DFT results

Task: estimate the r2SCAN-L result for Hf2Ge (I4/mcm) (remark: doubtful: it includes the strain energy of another functional's geometry).
Answer: formation energy from the elements -0.64 eV atom⁻¹

Q: What does DFT-PBEsol give for tetragonal BaCa$_{2}$SnO (P4/mmm, No. 123)?
A: The formation energy from the elements is -1.55 eV atom⁻¹.

Q: What does PET-OMat-S (machine-learned potential) give for cubic V$_{6}$AlGa (Pm$\bar{3}$, No. 200) (1 + 1 superlattice)?
A: The formation energy from the elements is -0.16 eV atom⁻¹.

Task: estimate the BEEF-vdW result for CrFePt2 (Pmm2) (remark: not the ground state; doubtful: it includes the strain energy of another functional's geometry).
Answer: formation energy from the elements -0.10 eV atom⁻¹

Q: What does DFT-HSE06 give for tetragonal Zr$_{4}$IrCu (P4/mmm, No. 123) (remark: doubtful: it includes the strain energy of another functional's geometry)?
A: The formation energy from the elements is -0.41 eV atom⁻¹.

Q: What does DFT-r2SCAN give for InGa2AsPSb (Pmn21) (2 + 2 superlattice)?
A: The formation energy from the elements is -0.32 eV atom⁻¹.

Q: What does DFT-HSE06 give for BaCaMg4Sb4 (Cmme) (2 + 2 superlattice)?
A: The formation energy from the elements is -0.76 eV atom⁻¹.

Q: What does PET-OMAD-S+D3(BJ) (machine-learned potential) give for rhombohedral CsKRbAu$_{3}$As$_{2}$ (R$\bar{3}$m, No. 166) (2 + 2 superlattice)?
A: The formation energy from the elements is -0.43 eV atom⁻¹.

Q: What does DFT-r2SCAN give for tetragonal BaSr$_{2}$Mg (P4mm, No. 99)?
A: The formation energy from the elements is -0.03 eV atom⁻¹.

Q: What does DFT-r2SCAN give for monoclinic CaBi$_{2}$O$_{4}$ (C2/m, No. 12) (remark: doubtful: it includes the strain energy of another functional's geometry)?
A: The formation energy from the elements is -1.88 eV atom⁻¹.

Q: What does DFT-HSE06 give for PtSn4-type IrSn$_{4}$ (remark: doubtful: it includes the strain energy of another functional's geometry)?
A: The formation energy from the elements is -0.24 eV atom⁻¹.

Task: estimate the DFT-PBEsol result for hexagonal Y$_{2}$Co$_{3}$Ru$_{3}$Ni$_{4}$ (P6/mmm, No. 191) (2 + 2 superlattice).
Answer: formation energy from the elements -0.11 eV atom⁻¹